| compound | case | method | remark | result |
|---|---|---|---|---|
| free-standing (111) slab of polar orthorhombic (Pca21) Hf$_{0.5}$Zr$_{0.5}$O$_{2}$ with 5 cation layers | polar axis c, Hf and Zr in alternate planes, with 1 × (O²⁻ added on the positive face and O²⁻ taken off on the negative face) per 45 Å² cell | r2SCAN+rVV10 | the same calculation in HSE06 missed its lab check; it may have no barrier to the lower form; only metastable; the k-mesh can miss a band edge | bulk-referenced IP on the positive side of the polarization 8.59 eV; ionization energy from the bulk VBM at the negative polar surface 5.64 eV |
| a free-standing (001) film of 6 cation layers cut from tetragonal (P42/nmc) HfO2 | indexed on a 3.6 × 3.6 × 5.2 Å cell, 2×1 cell, bare | r2SCAN+rVV10 | the same calculation in HSE06 missed its lab check; it may have no barrier to the lower form; only metastable; the k-mesh can miss a band edge | ionisation energy from the bulk band edge (mean of both faces) 8.30 eV |
| unsupported 5-cation-layer ZrO$_{2}$ (101) slab cleaved from the tetragonal P42/nmc phase | indexed on a 3.6 × 3.6 × 5.2 Å cell, with 4 × (O replaced by 2 F) on each face per 45 Å² cell | r2SCAN+rVV10 | not checked against measurements; it may have no barrier to the lower form; only metastable; the k-mesh can miss a band edge | two-surface average ionization energy (IE) 8.25 eV; electron affinity averaged over both surfaces 3.96 eV; theoretical energy band gap (counting any surface states) 4.3 eV |